Simulation summary

## Si dangling bond (backed by two C and one N) with added OH near the interface of nitrided SiO2 on 4H-SiC(11-20), 4H-SiC side, 0.7 Å from interface no. 1
HISS results
remark: one site in one model; shallow levels aren't counted; a lower structure may be missing; its depth differs with its charge
stable charge across the gap of 4H-SiC: 0.00 e